InTiSnCl$_6$ [C2] by r2SCAN+U+rVV10 → nearest-neighbour Ti–Cl distance 2.37 Å, nearest-neighbour Sn–Cl distance 2.65 Å, nearest-neighbour In–Cl distance 2.98 Å
ScHf$_5$Fe$_4$ [P4/mmm] by r2SCAN meta-GGA → nearest-neighbour Hf–Fe distance 2.69 Å, nearest-neighbour Sc–Sc distance 3.14 Å